formula	symmetry	system	functional	remark	computed band gap [eV]	measured
wurtzite BeO	P6_3mc	applied [11-20]–[0001] shear of +5.4%	DD-RSH-CAM	-	11.53	unstrained BeO (P63mc): band gap = 10.5 eV
monoclinic ordered In0.5Ga0.5S0.75Se0.25	Cm	-	MS-B86bl	-	1.34	-
cubic OSn2Ti6	Fm-3m	-	PBEsol+U	-	0.00	-
orthorhombic HfMoN2	Pmmn	-	r²SCAN+SOC	-	0.00	-
Ti4ZnCoN2	Amm2	+2.4% biaxial strain in the (010) plane	DFT (PBEsol)	-	0.00	-
rhombohedral CdPb4STe4	R-3m	under an applied pressure of 2 GPa	CAM-B3LYP	-	2.93	-
tetragonal CuGaMg4	I422	(100)-plane biaxial strain: +3%	HSE03	-	0.00	-
tetragonal BeTe2Zn	I-42d	-	rev-vdW-DF2	-	1.96	-
tetragonal H4Li2Pd	I4/mmm	-	HSE12s	-	2.48	-
TaB4	P63/mmc	-	sX-LDA	-	0.00	-
rhombohedral LaS2Sc	R-3m	-	HISS	-	0.00	-
In2AlAs3	P63mc	-	GW (G0W0@r²SCAN)	-	1.07	-
Mg3BN3	P63/mmc	-0.75% biaxial strain in the (0001) plane	r²SCANh	-	2.60	-
Cu2HgSnS2Te2	Fmm2	-	DFT (r2SCAN)	-	0.00	-
cubic diamond (C)	-	-	TM	-	4.07	band gap = 5.4 eV (diamond, 300 K)
BaAg2SiSe2Te2	C2	-	HSE12s	doubtful	1.38	-